Computed values

GGA-PBEsol predicts that a neutral As vacancy (site 3 of 4) in In5Ga3As4Sb4 (P1) (32-atom cell, from the pure elements) has a formation energy of 1.69 eV.
GGA-PBEsol gives a neutral vacancy on the Sr sublattice (V_Sr) in ZnSrSi (P63/mmc) (pure-element reservoirs, 24-atom supercell) a formation energy of 3.54 eV.
PET-OMat-S (machine-learned potential) predicts that a neutral Pt-on-Co antisite (Pt_Co) (site 3 of 3) in Ni2PtCo3Fe6 (Imm2) (pure-element reservoirs, 36-atom supercell) (remark: doubtful: it relaxed to a cell whose proportions differ from the given one's by over 8%) has a formation energy of -0.34 eV.
PET-OMat-S (machine-learned potential) predicts that a neutral interstitial H atom (H_i) in NiCoFe5Mn (Immm) (pure-element reservoirs, 32-atom supercell) has a formation energy of 0.28 eV.
GGA-PBEsol gives a neutral vacancy on the Cr sublattice (V_Cr) in a sheet of CrLiBr4 (pure-element reservoirs, 36-atom supercell) a formation energy of 4.30 eV.
HSE predicts that a neutral Al-on-Ga antisite (site 1 of 2) in In4Ga2AlAs7 (R3m) (56-atom cell, from the pure elements) (remark: doubtful: it includes the strain energy of another functional's geometry) has a formation energy of -0.33 eV.
WC gives a neutral Sr-on-Al antisite (Sr_Al) (site 1 of 3) in Al4InZn3Sr2 (P-4m2) (pure-element reservoirs, 30-atom supercell) (remark: doubtful: it includes the strain energy of another functional's geometry) a formation energy of 1.58 eV.
MACE-MPA-0 (machine-learned potential) gives a neutral vanadium-on-In antisite in InRu3V2 (P4/mmm) (pure-element reservoirs, 24-atom supercell) a formation energy of 0.25 eV.
DFT-LDA gives a neutral vanadium-on-Al antisite in AlCoV2 (I4/mmm) (pure-element reservoirs, 32-atom supercell) (remark: doubtful: it includes the strain energy of another functional's geometry) a formation energy of 0.99 eV.
MACE-MPA-0 (machine-learned potential) gives a neutral Cd-on-Zn antisite (Cd_Zn) (site 2 of 2) in Zn5CdO6 (P31m) (pure-element reservoirs, 36-atom supercell) a formation energy of 0.93 eV.
r²SCAN gives a neutral vacancy on the O sublattice (v_O) (3-fold site) in bismuth vanadate (Pnna) (pure-element reservoirs, 48-atom supercell) a formation energy of 3.77 eV.
GGA-PBEsol predicts that a neutral vacancy on the Zn sublattice (V_Zn) in LiNbO3-type PbZnO3 (pure-element reservoirs, 40-atom supercell) has a formation energy of 5.47 eV.
HSE gives a neutral V vacancy (site 1 of 4) in V15Ru (Pm-3m) (32-atom cell, Ru-rich) (remark: doubtful: it includes the strain energy of another functional's geometry) a formation energy of 2.61 eV.
r2SCAN+D3(BJ)-ATM gives a neutral vacancy on the Li sublattice (V_Li) in NbSc2LiN4 (Fmm2) (pure-element reservoirs, 32-atom supercell) a formation energy of 3.86 eV.
r²SCAN gives a neutral vacancy on the Al sublattice (V_Al) in ordered Sc2CuGa0.5Al0.5 (R-3m) (pure-element reservoirs, 32-atom supercell) a formation energy of 1.99 eV.
GGA-PBEsol predicts that a neutral vacancy on the Ca sublattice (V_Ca) in calcium hexafluorozirconate (Cmme) (pure-element reservoirs, 32-atom supercell) has a formation energy of 14.04 eV.
r2SCAN+SOC predicts that a neutral vacancy on the S sublattice (V_S) (site 3 of 8) in ordered Cd0.375Hg0.5Zn0.125S (Pm) (pure-element reservoirs, 32-atom supercell) (remark: doubtful: it includes the strain energy of another functional's geometry) has a formation energy of 1.76 eV.
PET-OMat-S (machine-learned potential) gives a neutral Y interstitial in RbYTl2Cl6 (R3) (30-atom cell, from the pure elements) a formation energy of 0.38 eV.
GGA-PBEsol gives a neutral vacancy on the Mg sublattice (V_Mg) (site 3 of 5) in Mg15Si (P-6m2) (48-atom simulation cell, Si-rich chemical potentials) a formation energy of 0.77 eV.
GGA-PBEsol gives a neutral vacancy on the Na sublattice (V_Na) in sodium peroxide (Cmce) (32-atom simulation cell, O-rich chemical potentials) a formation energy of 0.24 eV.
HSE gives neutral interstitial O (O_i) in Pb2AlLiO6 (R3) (pure-element reservoirs, 40-atom supercell) (remark: doubtful: it includes the strain energy of another functional's geometry) a formation energy of 2.06 eV.
HSE gives a neutral vacancy on the Pd sublattice (V_Pd) in In4PdCa (P21/m) (pure-element reservoirs, 24-atom supercell) (remark: doubtful: it includes the strain energy of another functional's geometry) a formation energy of 2.02 eV.
SOGGA predicts that a neutral B interstitial in Y3Cu2Ga7 (R-3m) (48-atom cell, from the pure elements) (remark: doubtful: it includes the strain energy of another functional's geometry) has a formation energy of 1.95 eV.
r2SCAN+SOC gives a neutral Pd-on-Cu antisite (Pd_Cu) in CuPd3Y4 (Pmm2) (pure-element reservoirs, 32-atom supercell) a formation energy of -1.36 eV.